Computed values

compound, symmetry, case, theory, remark, result
NiNa2O2, R-3m, -, rev-vdW-DF2, -, electronic density of states near the Fermi level (within about 0.2 eV) 0.437 states/eV per atom; DOS spin polarization near EF 76.22 %; max. atomic spin moment ms 0.973 μB
Ti5W, Cmmm, -, DFT-r2SCAN, -, electronic density of states near the Fermi level (within about 0.2 eV) 1.348 states/eV per atom
WVCN, P3m1, -, OFR2, -, electronic density of states near the Fermi level (within about 0.2 eV) 0.197 states/eV per atom; mean magnitude of the group velocity on the Fermi surface 2.727 10⁵ m/s
Be5Co, F-43m, -, DFT-r2SCAN, -, "electronic density of states near the Fermi level (within about 0.2 eV) 0.450 states/eV per atom; Drude ħω_p (rms average over x, y and z) 4.998 eV; mean ρ0 × λ over crystal directions 8.557 10⁻¹⁶ Ω m²"
CuFe3, I4/mmm, -, r2SCAN+rVV10, -, electronic density of states near the Fermi level (within about 0.2 eV) 0.589 states/eV per atom; mean magnitude of the group velocity on the Fermi surface 4.378 10⁵ m/s; DOS spin polarization near EF -54.57 %; max. atomic spin moment ms 2.901 μB
Bi2PtNi, P-3m1, -, DFT-HSE06, -, electronic density of states near the Fermi level (within about 0.2 eV) 0.468 states/eV per atom; mean magnitude of the group velocity on the Fermi surface 8.517 10⁵ m/s; VRH shear modulus G 35.32 GPa; E_VRH 95.70 GPa; elastic constant C11 149.3 GPa; elastic constant C12 83.21 GPa
Al2PtIr, Cmme, -, LDA (VWN), -, electronic density of states near the Fermi level (within about 0.2 eV) 0.456 states/eV per atom
CaZnGa2, Cmcm, -, DFT-PBEsol, -, electronic density of states near the Fermi level (within about 0.2 eV) 0.356 states/eV per atom; VRH shear modulus G 29.85 GPa; E_VRH 76.47 GPa; Poisson's ratio (Hill) 0.281; longitudinal sound speed in the polycrystalline material 4.257 km s⁻¹; vt (polycrystal) 2.349 km s⁻¹
CrB-type YGe, Cmcm, +1.2% shear strain between [010] and [100], WC, -, electronic density of states near the Fermi level (within about 0.2 eV) 0.514 states/eV per atom; mean magnitude of the group velocity on the Fermi surface 4.489 10⁵ m/s
AlNiMo, P-6m2, -, DFT (LDA), -, electronic density of states near the Fermi level (within about 0.2 eV) 1.384 states/eV per atom; mean magnitude of the group velocity on the Fermi surface 2.306 10⁵ m/s; max. atomic spin moment ms 0.000 μB
Pd2Ta, I4/mmm, -, WC, -, electronic density of states near the Fermi level (within about 0.2 eV) 0.542 states/eV per atom; mean magnitude of the group velocity on the Fermi surface 3.921 10⁵ m/s
CsAs, Cmcm, -, DFT-HSE06, -, electronic density of states near the Fermi level (within about 0.2 eV) 0.370 states/eV per atom
Hf3Se2, I4/mmm, +1.5% uniaxial strain along [110], DFT (LDA), -, electronic density of states near the Fermi level (within about 0.2 eV) 0.339 states/eV per atom; strain energy per atom 3.649 meV/atom; axial stress under uniaxial loading (tensile positive) 3.823 GPa
RbCO3, R-3c, -3.6% biaxial strain in the (11-20) plane, DFT-r2SCAN, "doubtful: the average over energy may be far from the value at the Fermi level itself, and can even change the other way", electronic density of states near the Fermi level (within about 0.2 eV) 1.100 states/eV per atom
Y2Cu2Sn, Cmmm, -, GAM, -, "electronic density of states near the Fermi level (within about 0.2 eV) 0.773 states/eV per atom; Drude ħω_p (rms average over x, y and z) 4.209 eV; mean ρ0 × λ over crystal directions 12.43 10⁻¹⁶ Ω m²"
hexagonal WC, -, "+2.4% uniaxial strain along [0001], other dimensions held", rev-vdW-DF2, -, electronic density of states near the Fermi level (within about 0.2 eV) 0.129 states/eV per atom; strain energy per atom 17.29 meV/atom; axial stress under uniaxial loading (tensile positive) 21.70 GPa
GaZnIr2, P4/mmm, -, HISS+SOC, -, electronic density of states near the Fermi level (within about 0.2 eV) 0.173 states/eV per atom; mean magnitude of the group velocity on the Fermi surface 11.15 10⁵ m/s
Pt3RhCa2, R-3m, -, r2SCAN+rVV10, -, electronic density of states near the Fermi level (within about 0.2 eV) 0.383 states/eV per atom
infinite-layer CuSrO2, P4/mmm, -0.8% biaxial strain in the (001) plane, optPBE-vdW, -, electronic density of states near the Fermi level (within about 0.2 eV) 0.184 states/eV per atom; mean magnitude of the group velocity on the Fermi surface 6.638 10⁵ m/s; strain energy per atom 1.976 meV/atom; half-trace of the in-plane stress tensor (compression negative) -2.708 GPa
GaRu2W, Fm-3m, -, DFT (LDA), -, electronic density of states near the Fermi level (within about 0.2 eV) 1.243 states/eV per atom; mean magnitude of the group velocity on the Fermi surface 2.306 10⁵ m/s
La3Ge, I4/mmm, on the lattice of La3Sn, DFT-HSE06, -, electronic density of states near the Fermi level (within about 0.2 eV) 1.016 states/eV per atom; mean magnitude of the group velocity on the Fermi surface 4.319 10⁵ m/s
WNbSiC3, P3m1, -0.8% biaxial strain in the (10-10) plane, r2SCAN+SOC, -, electronic density of states near the Fermi level (within about 0.2 eV) 0.398 states/eV per atom; strain energy per atom 2.288 meV/atom; half-trace of the in-plane stress tensor (compression negative) -3.719 GPa
SnHf3, Pm-3m, -, N12, -, electronic density of states near the Fermi level (within about 0.2 eV) 0.961 states/eV per atom; mean magnitude of the group velocity on the Fermi surface 3.084 10⁵ m/s
GeSiC, P3m1, -, r2SCAN-L, -, electronic density of states near the Fermi level (within about 0.2 eV) 0.183 states/eV per atom